Calculated properties

With DFT-r2SCAN, we obtain for a freestanding 0.65-nm-thick (112̄0)-oriented thin film of MoP (P6̄m2) (4 layers of atoms, upper face decorated with ordered oxygen adatoms at an areal density of 5.6 nm⁻²) (remark: magnetic here, unlike the bulk, perhaps spuriously) an adsorption height of O relative to the highest film atom of 1.34 Å and a shortest O–Mo adsorbate–substrate distance of 1.68 Å.